First-principles data

* AlFS (I-4m2): DFT-r2SCAN G-modulus 54 GPa, elastic modulus (E) 138 GPa